We ran r2SCAN+rVV10 on the reaction BH3 → BH2* + H* (dissociative adsorption) on uncovered Rh(111) surface (0.99 nm² surface cell) (remark: other bonds change too; r2SCAN+rVV10's magnetism here may be an artefact; the saddle covers only a later part of the step) and found that its Bader charge of the reacting B atom at the transition state is 0.98 e and its Bader charge of the reacting H atom at the transition state is -0.06 e.